RuNiCoGa (F-43m, no. 216) | HISS | magnetic moment per atom: 0.75 μ_B/atom
Sn₂Si₅C (I-4, no. 82), +3.6% (001) biaxial strain | GFN1-xTB (tight binding) | strain energy per atom: 18.96 meV/atom | ⟨σ∥⟩ (tension positive): 4.027 GPa
NaDySSe (R3m, no. 160) | DFT (r2SCAN) | computed VBM–CBM gap: 0.00 eV
CaPtSb₂ (P4/nmm, no. 129) | DFT (PBEsol) | computed VBM–CBM gap: 0.00 eV
YAlGeO₅ (Pbam, no. 55), +1.5% (010) biaxial strain | DFT (r2SCAN) (remark: doubtful) | hole effective mass (harmonic mean over directions): 3.559 m_0
MnAlSn (P4/nmm), spins parallel | DFT (r2SCAN) | magnetic moment per atom: 1.01 μ_B/atom
Cu₂CdSiSe₄ (Pmn2₁, no. 31) | hybrid DFT (HSE06) | computed minimum direct band gap: 1.599 eV | median optical transition energy E_med: 5.850 eV
BiSbTe₃, atomically thin sheet, uniaxially strained by +4% along a shortest lattice vector | HSEsol | computed VBM–CBM gap: 0.88 eV